DFT results

rev-vdW-DF2 predicts that monoclinic Hf3Zr3S2Se10 [Cm, No. 8] has a volume of 25 Å³ per atom.

r2SCAN gives orthorhombic NaPoSeS [F222, No. 22] a volume of 25 Å³ per atom.

r2SCAN+D3(BJ)-ATM gives orthorhombic SrLaAgSTe2 [Cmcm, No. 63] a volume of 29 Å³ per atom.

MACE-MPA-0 (machine-learned potential) predicts that orthorhombic LaRhAl2 [Cmcm, No. 63] has a volume of 21 Å³ per atom.

PET-OMat-S (machine-learned potential) gives Y2Ir6AlB3 [P-6m2] a volume of 15 Å³ per atom.

r2SCAN+D3(BJ) gives monoclinic Bi5SbTe8S [Cm, No. 8] a volume of 34 Å³ per atom.

r2SCAN gives orthorhombic CsRbCdSnTe4 [I222, No. 23] a volume of 39 Å³ per atom.

r2SCAN predicts that cubic Pd3In [Pm-3m, No. 221] has a volume of 16 Å³ per atom.

r2SCAN gives Mg4Pd5Cu [P4/mmm] a volume of 15 Å³ per atom.

r2SCAN+D3(BJ) gives tetragonal Ta3Te2 [I4/mmm, No. 139] a volume of 22 Å³ per atom.

r2SCAN gives BaSrSnO4 [Cmcm] a volume of 16 Å³ per atom.

r2SCAN predicts that RbNa5As2 [Immm] has a volume of 32 Å³ per atom.

EAM (force field) gives Ni3CuAl3 [R3m] (remark: doubtful: it relaxed to a cell whose proportions differ from the given one's by over 8%) a volume of 13 Å³ per atom.

AM05 gives tetragonal Nb2MoSi2 [P4/mbm, No. 127] a volume of 15 Å³ per atom.

PBEsol gives InRhO3 perovskite a volume of 11 Å³ per atom.

HSE06 predicts that monoclinic VAu5 [P2/m, No. 10] has a volume of 17 Å³ per atom.

r2SCAN+rVV10 gives monoclinic Be2Ge2PAs3 [C2, No. 5] a volume of 19 Å³ per atom.

MACE-MPA-0 (machine-learned potential) gives trigonal WTiC2 [P31m, No. 157] a volume of 11 Å³ per atom.

MACE-MPA-0 (machine-learned potential) gives rhombohedral Ir3Co4 [R3m, No. 160] a volume of 13 Å³ per atom.

PBEsol predicts that tetragonal MoAl [P4/nmm, No. 129] has a volume of 15 Å³ per atom.

PBEsol gives orthorhombic PbFe2HfO6 [Pmn21, No. 31] (remark: not the ground state; doubtful) a volume of 11 Å³ per atom.

r2SCAN predicts that monoclinic Sr2AlGaP4O16 [C2/m, No. 12] has a volume of 13 Å³ per atom.

PBEsol gives tetragonal TmCo2B2C [I4/mmm, No. 139] a volume of 10 Å³ per atom.

r2SCAN gives rhombohedral Ta6V7 [R-3m, No. 166] a volume of 16 Å³ per atom.

r2SCAN gives orthorhombic ZrNiGe [Pnma, No. 62] a volume of 16 Å³ per atom.

r2SCAN predicts that tetragonal NbMoN [P4/nmm, No. 129] has a volume of 12 Å³ per atom.

PBEsol predicts that tetragonal HfZr2TiN4 [P4mm, No. 99] has a volume of 11 Å³ per atom.

r2SCAN gives monoclinic Sn2SbTeSe3 [C2, No. 5] a volume of 30 Å³ per atom.

BEEF-vdW gives monoclinic CaZrP2O8 [C2/m, No. 12] a volume of 14 Å³ per atom.

PBEsol gives tetragonal Pt2CuGa [P4/mmm, No. 123] a volume of 14 Å³ per atom.

HSE06 gives triclinic Y3Ni2Au2 [P-1, No. 2] a volume of 21 Å³ per atom.

PBEsol gives rhombohedral CaAu2Al [R-3m, No. 166] a volume of 21 Å³ per atom.